r2SCAN+rVV10 predicts that beta-GaSe has a density of 5.02 g/cm³, an energy above competing phases of -90 meV/atom and a cohesive energy of 3.54 eV/atom. Measurements on it find a density of 5.03 g/cm³ (hexagonal). rev-vdW-DF2 gives hexagonal ZnLiN (P63mc) a density of 4.87 g/cm³. Measurements on ZnLiN (antifluorite type, F-43m) find a density of 4.61 g/cm³. DFT-r2SCAN predicts that orthorhombic Zn2Cd5Mg (Amm2) has a density of 7.61 g/cm³, an energy above competing phases of 96 meV/atom, a cohesive energy of 1.22 eV/atom and a states at Fermi level of 0.28 per eV per atom. r2SCAN+rVV10 gives cubic NiRb2Cl6 (Fm-3m) a density of 3.26 g/cm³, an energy above competing phases of -10 meV/atom and a cohesive energy of 3.11 eV/atom. r2SCAN+rVV10 predicts that hexagonal Cu2Sr (P6/mmm) has a density of 5.49 g/cm³, an energy above competing phases of 37 meV/atom, a cohesive energy of 3.41 eV/atom and a states at Fermi level of 0.37 per eV per atom. DFT-r2SCAN predicts that ZrGa (I41/amd) has a density of 6.96 g/cm³, a cohesive energy of 4.99 eV/atom and a states at Fermi level of 0.473 per eV per atom. r2SCAN+rVV10 predicts that tetragonal CuSc2 (I4/mmm) has a density of 4.35 g/cm³, an energy above competing phases of 63 meV/atom, a cohesive energy of 4.32 eV/atom and a states at Fermi level of 0.56 per eV per atom. r2SCAN+rVV10 predicts that hexagonal PtRbCs (P63/mmc) has a density of 6.72 g/cm³ and a cohesive energy of 2.59 eV/atom. r2SCAN+rVV10 gives trigonal CoMg2BaH7 (P3m1) a density of 3.44 g/cm³, a cohesive energy of 2.81 eV/atom and a states at Fermi level of 0.129 per eV per atom. DFT-r2SCAN predicts that lithium niobate-type MgGeO3 has a density of 5.09 g/cm³, an energy above competing phases of 79 meV/atom and a cohesive energy of 5.09 eV/atom. Experimentally, MgGeO3 (ilmenite, R-3) has a density of 4.97 g/cm³. DFT-PBE predicts that tetragonal ThPtTe (P4/nmm) has a density of 11.58 g/cm³, an energy above competing phases of 34 meV/atom, a cohesive energy of 5.93 eV/atom and a states at Fermi level of 0.33 per eV per atom. DFT-PBE gives Li2IrAl (F-43m) a density of 7.24 g/cm³, an energy above competing phases of -10 meV/atom, a cohesive energy of 3.97 eV/atom and a states at Fermi level of 0.29 per eV per atom. DFT-r2SCAN predicts that YRhGe2 (Immm) has a density of 7.44 g/cm³, an energy above competing phases of -13 meV/atom, a cohesive energy of 5.23 eV/atom and a states at Fermi level of 0.25 per eV per atom. r2SCAN+rVV10 predicts that β-LiAsSe2 has a density of 4.54 g/cm³, an energy above competing phases of -22 meV/atom and a cohesive energy of 3.16 eV/atom. DFT-r2SCAN gives tetragonal RaC4O4 (I41/a) a density of 4.40 g/cm³, an energy above competing phases of 357 meV/atom and a cohesive energy of 6.01 eV/atom. r2SCAN+rVV10 gives CdGa2Te2Cl4 (P2/m) a density of 4.24 g/cm³, an energy above competing phases of 63 meV/atom and a cohesive energy of 2.96 eV/atom. DFT-r2SCAN gives tetragonal Ga2Ru2LaB (P4/mmm) a density of 8.23 g/cm³, an energy above competing phases of -104 meV/atom, a cohesive energy of 5.41 eV/atom and a states at Fermi level of 0.24 per eV per atom. DFT-r2SCAN gives SrCeO3 (Pnma) a density of 5.74 g/cm³, an energy above competing phases of 21 meV/atom and a cohesive energy of 6.29 eV/atom. When it is measured, the density is 5.81 g/cm³ (orthorhombic perovskite, 298 K, theoretical density from lattice parameters, X-ray diffraction). DFT-r2SCAN gives rhombohedral Sn3YAs4 (R-3m) a density of 6.36 g/cm³, an energy above competing phases of 117 meV/atom, a cohesive energy of 3.57 eV/atom and a states at Fermi level of 0.44 per eV per atom. DFT-r2SCAN predicts that antiperovskite InLa3O has a density of 6.91 g/cm³, an energy above competing phases of -64 meV/atom, a cohesive energy of 5.00 eV/atom and a states at Fermi level of 0.53 per eV per atom. r2SCAN+rVV10 gives tetragonal HgRb2Br2F2 (I4/mmm) a density of 5.22 g/cm³, an energy above competing phases of -30 meV/atom and a cohesive energy of 2.97 eV/atom. DFT-r2SCAN predicts that cubic Zn6CuNb (Fm-3m) has a density of 7.84 g/cm³, an energy above competing phases of 113 meV/atom, a cohesive energy of 2.43 eV/atom and a states at Fermi level of 0.40 per eV per atom. r2SCAN+rVV10 gives RaTeI (Pnma) a density of 6.41 g/cm³, an energy above competing phases of -17 meV/atom and a cohesive energy of 3.61 eV/atom. DFT-r2SCAN gives tetragonal Pb2InSc (P4/mmm) a density of 9.24 g/cm³, an energy above competing phases of 79 meV/atom, a cohesive energy of 3.24 eV/atom and a states at Fermi level of 0.52 per eV per atom.